1. Sr2NiTeO6 (I4/m), neutral vacant strontium site, 30-atom supercell, referenced to the pure elements: DFT-PBEsol (remark: not the ground state; doubtful: two programs disagree under PBEsol) formation energy 7.9 eV
2. Sc4PSe2S (P2/m), neutral selenium-on-phosphorus antisite, 32-atom supercell, referenced to the pure elements: DFT-PBEsol formation energy 0.2 eV